First-principles data

indium monoarsenide, H-for-As substitution (H_As), relaxed off-site H, interstitial–vacancy-like configuration, defect charge +2
functional: HSE06
distance from H to In (the 2 nearest In among the neighbors of H and of its starting site): 2.08 Å
stretching force constant between H and In (the 2 nearest In among the neighbors of H and of its starting site): 0.1 eV/Å²
distance from H to In (the 3rd to 4th nearest In among the neighbors of H and of its starting site): 3.92 Å
stretching force constant between H and In (the 3rd to 4th nearest In among the neighbors of H and of its starting site): -0.2 eV/Å²